First-principles data

DFT (r2SCAN) run on YZr [Pbcm, No. 57] finished: elastic constant (C44) = 27.9 GPa, elastic constant (C55) = 35.9 GPa, elastic constant (C66) = 33.4 GPa